Computed values

Calculations on ScTiP (space group #62) with r2SCAN yield a n(Sc 3d) per atom summed over filled states of 2.0, a centroid of the occupied Sc 3d PDOS (EF = 0) of -1.85 eV, a n(Ti 3d) per atom summed over filled states of 3.0, a centroid of the occupied Ti 3d PDOS (EF = 0) of -1.67 eV, a n(P 3p) per atom summed over filled states of 4.0 and a centroid of the occupied P 3p PDOS (EF = 0) of -3.96 eV.
Calculations on Na₆AgF₁₂ (space group #148) with r2SCAN yield a n(Ag 4d) per atom summed over filled states of 8.9, a centroid of the occupied Ag 4d PDOS (EF = 0) of -3.64 eV, a n(F 2p) per atom summed over filled states of 5.6 and a centroid of the occupied F 2p PDOS (EF = 0) of -2.70 eV.
Calculations on Pd₈SnAs₂ (space group #12) with r2SCAN yield a n(As 4s) per atom summed over filled states of 1.6, a centroid of the occupied As 4s PDOS (EF = 0) of -12.15 eV, a n(As 4p) per atom summed over filled states of 3.4 and a centroid of the occupied As 4p PDOS (EF = 0) of -4.98 eV.
With r2SCAN, we obtain for La₈CoSn₂ (space group #12) a n(La 5d) per atom summed over filled states of 2.3, a centroid of the occupied La 5d PDOS (EF = 0) of -1.43 eV, a n(La 4f) per atom summed over filled states of 0.2, a centroid of the occupied La 4f PDOS (EF = 0) of -1.09 eV, a n(Co 3d) per atom summed over filled states of 7.8 and a centroid of the occupied Co 3d PDOS (EF = 0) of -1.83 eV.